Simulation summary

rev-vdW-DF2//r²SCAN+rVV10 run on asymmetric-dimer Si0.5Ge0.5(100)-p(2×2) dosed from the pristine state to 6.5 adsorbed Cl per nm², removal of one surface atom as GeCl4(g), 1.23 nm² slab cell (remark: not checked against measurements; an upper bound; one random arrangement of the alloy) finished: minimum removal energy over the sites sampled, any ligands coming from the surface = 6.21 eV
RPBE//r²SCAN+rVV10 run on initially bare Nb(110), after adsorbing 13.0 I per nm², removal of one surface atom as NbI2(g), 0.92 nm² cell (remark: not checked against measurements; a rebuilt layer, which a real surface needn't reach; an upper bound) finished: minimum removal energy over the sites sampled, any ligands coming from the surface = 2.28 eV
r²SCAN+rVV10 run on initially bare Ir(111), after adsorbing 15.7 O per nm², removal of one surface atom as IrO(g), 0.76 nm² cell (remark: not checked against measurements; a rebuilt layer, which a real surface needn't reach; an upper bound) finished: minimum removal energy over the sites sampled, any ligands coming from the surface = 6.51 eV
RPBE//r²SCAN+rVV10 run on rhodium (111) surface, bare before adsorption, with 12.1 × 10¹⁴ O atoms/cm² adsorbed, removal of one surface atom as RhO2(g), 0.75 nm² slab cell (remark: not checked against measurements; a rebuilt layer, which a real surface needn't reach; an upper bound; r2SCAN+rVV10's magnetism here may be an artefact) finished: minimum removal energy over the sites sampled, any ligands coming from the surface = 3.59 eV
r²SCAN+rVV10 run on initially bare Ag(100), after adsorbing 24.1 O per nm², removal of one surface atom as AgO(g), 1.33 nm² cell (remark: not checked against measurements; a rebuilt layer, which a real surface needn't reach; an upper bound; the slab may be too thin) finished: minimum removal energy over the sites sampled, any ligands coming from the surface = 4.75 eV
RPBE//r²SCAN+rVV10 run on initially bare Si-Co-Si-trilayer-terminated CoSi2(111) after adsorption of 0.9 O per nm², removal of one surface atom as SiO(g), 1.10 nm² slab cell (remark: not checked against measurements; an upper bound) finished: minimum removal energy over the sites sampled, any ligands coming from the surface = 2.33 eV
rev-vdW-DF2//r²SCAN+rVV10 run on fluorinated anatase TiO2 (101) surface bearing 5.2 terminal F/nm² and 5.2 bridging F/nm², after 1.7 O/nm² were each substituted by 2 F, removal of one surface atom as TiF4(g), 1.16 nm² slab cell (remark: not checked against measurements; a rebuilt layer, which a real surface needn't reach; an upper bound) finished: minimum removal energy over the sites sampled, any ligands coming from the surface = 1.06 eV
HSE06//r²SCAN+rVV10 run on initially bare Si(111), with adatoms and rest atoms (2×2), after adsorbing 2.0 HCl per nm², removal of one surface atom as SiCl(g), 1.53 nm² cell (remark: not checked against measurements; a rebuilt layer, which a real surface needn't reach; an upper bound) finished: minimum removal energy over the sites sampled, any ligands coming from the surface = 4.54 eV
r²SCAN+rVV10 run on gold (111) surface, bare before adsorption, with 6.9 × 10¹⁴ F atoms/cm² adsorbed, removal of one surface atom as AuF3(g), 0.87 nm² slab cell (remark: not checked against measurements; a rebuilt layer, which a real surface needn't reach; an upper bound) finished: minimum removal energy over the sites sampled, any ligands coming from the surface = 3.53 eV
RPBE//r²SCAN+rVV10 run on ruthenium (10-10) surface, bare before adsorption, with 4.4 × 10¹⁴ I atoms/cm² adsorbed, removal of one surface atom as Ru(g), 0.92 nm² slab cell (remark: not checked against measurements; an upper bound; r2SCAN+rVV10's magnetism here may be an artefact) finished: minimum removal energy over the sites sampled, any ligands coming from the surface = 7.11 eV
rev-vdW-DF2//r²SCAN+rVV10 run on tungsten (110) surface, bare before adsorption, with 3.5 × 10¹⁴ I atoms/cm² adsorbed, removal of one surface atom as W(g), 0.85 nm² slab cell (remark: not checked against measurements; an upper bound) finished: minimum removal energy over the sites sampled, any ligands coming from the surface = 10.02 eV
r²SCAN+rVV10 run on partially F-substituted Ge(100)-(2×1):H (one H per dimer atom, 6.3 H nm⁻² exchanged for F), removal of one surface atom as GeF(g), 1.28 nm² slab cell (remark: not checked against measurements; an upper bound) finished: minimum removal energy over the sites sampled, any ligands coming from the surface = 4.34 eV
RPBE//r²SCAN+rVV10 run on F-adsorbed cubic TaN(100) (θ = 7.8 F/nm², initially adsorbate-free surface), removal of one surface atom as TaF5(g), 0.77 nm² slab cell (remark: not checked against measurements; an upper bound; r2SCAN+rVV10's magnetism here may be an artefact; the starting surface has a lower form) finished: minimum removal energy over the sites sampled, any ligands coming from the surface = 2.21 eV
RPBE//r²SCAN+rVV10 run on reconstructed fluorinated h-La2O3(0001) with F, after substitution of 3.3 O nm⁻² by 2 F apiece, removal of one surface atom as LaF3(g), 1.20 nm² slab cell (remark: not checked against measurements; a rebuilt layer, which a real surface needn't reach; an upper bound; the slab may be too thin) finished: minimum removal energy over the sites sampled, any ligands coming from the surface = 2.07 eV
RPBE//r²SCAN+rVV10 run on amorphous Si2N2O with 1.7 NH2, 3.4 OH and 3.4 NH per nm², after adsorbing 3.4 HCl per nm², removal of one surface atom as H2O(g), 1.18 nm² cell (remark: not checked against measurements; a rebuilt layer, which a real surface needn't reach; an upper bound; one patch of a glass that a learned potential made; the starting surface has a lower form) finished: minimum removal energy over the sites sampled, any ligands coming from the surface = 1.00 eV
r²SCAN+rVV10 run on initially clean, unterminated 4H-SiC(11-20) after adsorbing 14.9 nm⁻² of F, removal of one surface atom as SiF3(g), 1.07 nm² slab cell (remark: not checked against measurements; a rebuilt layer, which a real surface needn't reach; an upper bound) finished: minimum removal energy over the sites sampled, any ligands coming from the surface = 3.48 eV